[r2SCAN] C5A3 (pentacalcium trialuminate), (111) slab: surface energy γ = 1.28 J/m2
[r2SCAN] Ca3WO6 (P21/c), (11-3) surface: surface energy γ = 1.18 J/m2
[r2SCAN] cubic Ca6Sn2NF (Fm-3m), (221) slab (remark: may be polar): surface energy γ = 0.88 J/m2
[r2SCAN] tetragonal CrPd2Cu (P4/mmm), (212) slab: surface energy γ = 1.71 J/m2
[r2SCAN] hexagonal Gd2Os3Al (P63/mmc), (0001) slab: surface energy γ = 1.61 J/m2
[r2SCAN] orthorhombic CePtSi2 (Cmcm), (150) slab: surface energy γ = 1.36 J/m2
[r2SCAN] Fe8Si (C2/m), (201) surface: surface energy γ = 2.48 J/m2
[r2SCAN+rVV10] CuPt-ordered Ga0.5Al0.5As, (11-20) slab: surface energy γ = 0.92 J/m2
[r2SCAN] orthorhombic CaGa2Te4 (Cccm), (010) slab: surface energy γ = 0.29 J/m2
[r2SCAN+rVV10] monoclinic Zn2Sn2Sb3P (C2), (20-1) slab: surface energy γ = 0.72 J/m2
[r2SCAN] hexagonal LuNi5 (P6/mmm), (11-22) slab: surface energy γ = 2.29 J/m2
[r2SCAN] monoclinic Ca3CoNb2O9 (P21/c), (10-3) slab: surface energy γ = 1.20 J/m2